Calculated properties

formula, system, method, remark, result
α-cristobalite SiO₂(101) at a single-silanol coverage of 4.9 groups/nm², "etch step (*O)3Si(CF3) + HF(g) + H2O(g) → (*O)2SiF(CF3) + *OH + H2O(g) (HF breaking the Si-O back bond, with H2O as the proton's relay), simulation cell of 1.63 nm²", HSE06-D3(BJ)//r²SCAN+rVV10 with a ωB97M-V cluster correction, not checked against measurements; the product is barely a minimum, reaction energy from separated reactants to adsorbed products 0.31 eV
"elementary step *SiH₄ + *Cl → *SiH₃ + *HCl on the Si-terminated RhSi(011) surface (MnP structure, b < a < c)", -, optB88-vdW//rev-vdW-DF2, not checked against measurements, ΔE_rxn (species adsorbed separately) 0.40 eV
reaction TiCpCl3* → Ti(cyclo[CCHCHCHCH])Cl3* + H* on Al-terminated γ-TiAl(110), -, RPBE//rev-vdW-DF2, this method puts whole depositions too far uphill; may include the slab's own magnetism, ΔE_rxn (species adsorbed separately) 0.01 eV
the reaction CH3CH2O* → CH3CHO* + H* on W(110), -, optB88-vdW//rev-vdW-DF2, not checked against measurements, ΔE_rxn (species adsorbed separately) -0.16 eV
Ni(CH₂CHCH₂)₂* → Ni(CH₂CHCH₂)* + CH₂CHCH₂* on Ni-terminated δ-Ni₂Si(100) (lattice parameters b < a < c), -, RPBE//rev-vdW-DF2, this method puts whole depositions too far uphill, ΔE_rxn (species adsorbed separately) -0.67 eV
MoO₂Cl* → MoOCl* + O* on the Si-terminated (101̄1) surface of hexagonal MoSi₂, -, rev-vdW-DF2, this method puts whole depositions too far uphill, ΔE_rxn (species adsorbed separately) -0.03 eV
bare TiN(100) surface, "reaction RuCp2 → C10H9Ru* + H* (by C-H scission, with the H going to the surface's N; RuCp2 = bis(cyclopentadienyl)ruthenium) at a full inhibitor layer of pyridine (bound by pyridine → C5H4N* + ½ H2; 4.5 per nm²), less one molecule per cell,, A = 1.78 nm² per cell", rev-vdW-DF2//r²SCAN+rVV10, "not checked against measurements; other bonds change too; the inhibitors move aside, over an unknown barrier", reaction energy from the separated reactants to the adsorbed products 1.60 eV
Si(111) covered by 1 ML Cl (one per top Si atom), "etch step (*Si)2SiCl2 → the surface without it + SiCl2(g) (SiCl2 leaving; once the site has reacted with 1 HCl), surface area of 1.15 nm² per cell", rev-vdW-DF2//r²SCAN+rVV10, not checked against measurements; includes the strain of a crowded layer, ΔE_rxn (to adsorbed products) 1.30 eV
elementary step RuCl₄* → RuCl₃* + Cl* on the Ru/Si-terminated (110) surface of RuSi in the CsCl structure type, -, RPBE//rev-vdW-DF2, this method puts whole depositions too far uphill, ΔE_rxn (species adsorbed separately) -0.29 eV
Me-amd* + BH* formation from BHN(C(CH₃)(NCH₃))(CH₃)* on a (0001)-oriented Ru surface, "Me-amd: N,N'-dimethylacetamidinate", r²SCAN+rVV10//rev-vdW-DF2, not checked against measurements, ΔE_rxn (species adsorbed separately) 0.65 eV
HCO(ads) → CH(ads) + O(ads) on the Rh(211) surface, -, optB88-vdW//rev-vdW-DF2, not checked against measurements, ΔE_rxn (species adsorbed separately) -0.37 eV
"hydroxylated (001) surface of monoclinic HfO₂, bearing 7.6 bridging OH groups per square nanometre", "reaction O-H* + (O)2Hf(NMe2)2* → (O)3Hf(NMe2)* + HNMe2 (later ligand exchange; following O-H* + Hf(NMe2)4 → O-Hf(NMe2)3* + HNMe2 and then O-H* + O-Hf(NMe2)3* → (O)2Hf(NMe2)2* + HNMe2; the grafted Hf is bonded to three O of the surface), A = 1.06 nm² per surface cell", ωB97M-V//r²SCAN+rVV10, not checked against measurements; may be largely strain, reaction energy with products at infinite separation 0.92 eV; reaction energy with products still adsorbed -0.31 eV; desorption energy E_des (gaseous product) 1.23 eV